## InAs (F-43m), under [110] uniaxial tensile stress
DFT (r2SCAN) results
Young's modulus (at small strain): 78 GPa

## WC (P-6m2), WC structure, under uniaxial tensile stress along [2-1-10]
DFT (r2SCAN) results
Young's modulus (at small strain): 643 GPa

## BAs (F-43m), under [111] uniaxial tensile stress
DFT (r2SCAN) results
Young's modulus (at small strain): 342 GPa

## NiSi (Pnma), MnP-type, b < a < c, uniaxial tension along [001], all other stress components relaxed
DFT (r2SCAN) results
Young's modulus (at small strain): 152 GPa

## SiC (P63mc), 4H, tensile loading ∥ [2-1-13], uniaxial stress state
DFT (r2SCAN) results
Young's modulus (at small strain): 523 GPa

## PtAl2 (Fm-3m), fluorite structure, uniaxial tension along [111], all other stress components relaxed
DFT (r2SCAN) results
Young's modulus (at small strain): 135 GPa

## Ru (P63/mmc), in tension along [0001], other stresses relaxed
DFT (r2SCAN) results
Young's modulus (at small strain): 592 GPa

## W (Im-3m), [100] compression with full transverse and shear relaxation
DFT (r2SCAN) results
Young's modulus (at small strain): 461 GPa

## Ga2O3 (C2/m), monoclinic β-gallia structure with a > c > b and β = 104°, tensile loading in the [10-1] direction, all other stresses zero
DFT (r2SCAN) results
Young's modulus (at small strain): 210 GPa

## Ta (Im-3m), under [210] uniaxial tensile stress
DFT (r2SCAN) results
Young's modulus (at small strain): 163 GPa

## WSi2 (I4/mmm), C11b, compression ∥ [100], all other σ_ij = 0
DFT (r2SCAN) results
Young's modulus (at small strain): 419 GPa

## InP (F-43m), under [100] uniaxial tensile stress
DFT (r2SCAN) results
Young's modulus (at small strain): 60 GPa

## NbAl3 (I4/mmm), D022 structure, in tension along [110], other stresses relaxed
DFT (r2SCAN) results
Young's modulus (at small strain): 322 GPa

## AlN (P63mc), WZ, [2-1-13] tension, other σ_ij = 0
DFT (r2SCAN) results
Young's modulus (at small strain): 320 GPa

## CoSi2 (Fm-3m), fluorite-type structure, in compression along [110], other stresses relaxed
DFT (r2SCAN) results
Young's modulus (at small strain): 219 GPa

## HfO2 (P21/c), baddeleyite-type, a < b < c setting, β = 100°, [100] compression with zero transverse and shear stresses
DFT (r2SCAN) results
Young's modulus (at small strain): 243 GPa

## Mo (Im-3m), in tension along [210], other stresses relaxed
DFT (r2SCAN) results
Young's modulus (at small strain): 327 GPa

## CaF2 (Fm-3m), fluorite structure, uniaxial tension along [110], all other stress components relaxed
DFT (r2SCAN) results
Young's modulus (at small strain): 103 GPa

## Si (Fd-3m), under [210] uniaxial tensile stress
DFT (r2SCAN) results
Young's modulus (at small strain): 158 GPa

## TiAl (P4/mmm), L10 structure, in tension along [001], other stresses relaxed
DFT (r2SCAN) results
Young's modulus (at small strain): 130 GPa

## Cu (Fm-3m), in compression along [100], other stresses relaxed
DFT (r2SCAN) results
Young's modulus (at small strain): 83 GPa

## Ru2Al3 (I4/mmm), Os2Al3 structure, under uniaxial tensile stress along [001]
DFT (r2SCAN) results
Young's modulus (at small strain): 249 GPa

## Al2O3 (R-3c), corundum structure, uniaxial compression along [10-10], all other stress components relaxed
DFT (r2SCAN) results
Young's modulus (at small strain): 433 GPa